Computed values

According to r2SCAN, F* on hcp Ru(11-20), one adsorbate per cell (slab supercell with a 80 Å² surface area per side) has a mean length of the Ru–F bonds joining the added atoms to the substrate of 2.09 Å.